Calculated properties

Calculations on copper at the coincidence interface joining Mo(110) to a graphene bilayer (energetically preferred site, 1.12 nm² of interface per solute atom, supercell of 16:22 surface unit cells, rotated 6.2°, graphene strain -0.1% and -2.6%) with r²SCAN+rVV10 (remark: an idealized interface, with no sites tried inside the graphene) yield a distance from the Cu solute to the nearest Mo atom of 2.57 Å, a distance from the Cu solute to the nearest C atom of 3.23 Å, a net atomic charge of the Cu solute (Bader) of -0.37 e, a m_Hirshfeld of the Cu solute of 0.00 Bohr magnetons and a Voronoi polyhedral volume of the Cu solute atom of 16.7 Å^3.